DFT results

ordered Hf0.5Zr0.5SSe [P2/m], Bi_Se (next to 3 Zr), 1 out of 8 | rVV10 (remark: doubtful) | substitution energy: 2.5 eV
Si8C7Ge [Pmm2], N substituting for C (site 2 of 5), 1 in 14 | r2SCAN meta-GGA | substitution energy: 0.0 eV
Y4IrIn [F-43m], Pd substituting for Ir, 1 in 4 | MS-B86bl (remark: doubtful: it includes the strain energy of another functional's geometry) | substitution energy: 0.0 eV
CoCuF6 [C2/m], Cd_Cu, 1 out of 4 | BEEF-vdW (remark: doubtful: it includes the strain energy of another functional's geometry) | substitution energy: -1.1 eV
BaAg2Bi2 [P-1], In_Ag (6-fold site), 1 out of 12 | DFT (PBEsol) | substitution energy: 0.0 eV
cobalt chromite [I41/amd], Cu_Co, 1 out of 4 | DFT (PBEsol) | substitution energy: 0.1 eV
ZrGaAl2 [I4/mmm], Sn_Ga, 1 out of 9 | DFT (PBEsol) | substitution energy: 0.4 eV
RuPdGeSi [Pmn21], Zn substituting for Si, 1 in 8 | mBEEF (remark: doubtful: it includes the strain energy of another functional's geometry) | substitution energy: 1.4 eV
CaScZn4 [F-43m], Al substituting for Zn, 1 in 16 | r²SCAN-L (remark: doubtful: it includes the strain energy of another functional's geometry) | substitution energy: -0.2 eV
K2CN2 [C2/m], Ba substituting for K, 1 in 14 | mBEEF (remark: doubtful: it includes the strain energy of another functional's geometry) | substitution energy: 1.2 eV
RhAl3 [P42/mnm], Ga_Al (2-fold site), 1 out of 24 | HSE06 hybrid DFT | substitution energy: 0.1 eV
TiMoCN [P63mc], P_N, 1 out of 8 | MACE-MPA-0 (machine-learned potential) | substitution energy: 1.9 eV
Pt4Zn3Ga [C2/m], Al_Ga, 1 out of 4 | r2SCAN meta-GGA | substitution energy: -1.0 eV
Au2Cu2SnBi [I4mm], Ni substituting for Au (next to 1 Au, 4 Bi, 4 Cu and 1 Sn), 1 in 10 | GAM (remark: doubtful: it includes the strain energy of another functional's geometry) | substitution energy: 0.4 eV
MgAg2SnS4 [P-42m], Pb_Ag, 1 out of 8 | SevenNet-l3i5+D3(BJ) (machine-learned potential) | substitution energy: 0.0 eV
NiAs-type PtSn, Ti_Pt, 1 out of 16 | DFT-LDA (remark: doubtful: it includes the strain energy of another functional's geometry) | substitution energy: 1.2 eV
strontium carbonate [Imm2], B_C, 1 out of 8 | MS0 (remark: doubtful: it includes the strain energy of another functional's geometry) | substitution energy: -0.9 eV
BaSr2Cu [R3m], Ca_Sr (site 2 of 2), 1 out of 14 | DFT (PBEsol) | substitution energy: 0.0 eV
SrGe2O5 [P-1], Al_Ge (site 1 of 3), 1 out of 8 | HSE06 hybrid DFT | substitution energy: -1.3 eV
TiMo2 [I4/mmm], Hf_Ti, 1 out of 9 | r²SCAN+SOC (remark: doubtful: it includes the strain energy of another functional's geometry) | substitution energy: 0.2 eV
NaCuCdS2 [P3m1], Al_Cd, 1 out of 9 | r2SCAN meta-GGA (remark: doubtful) | substitution energy: 0.2 eV
Cd3ZnTe4 [Pm], Hg substituting for Cd (site 1 of 3), 1 in 12 | HSE06 hybrid DFT | substitution energy: 0.7 eV
Ti2MoCu [P4/mmm], Mg_Ti, 1 out of 16 | r2SCAN meta-GGA | substitution energy: 1.1 eV
stannite Cu2HgSnS4, Au_Hg, 1 out of 4 | HSE06 hybrid DFT (remark: doubtful: it includes the strain energy of another functional's geometry) | substitution energy: 1.3 eV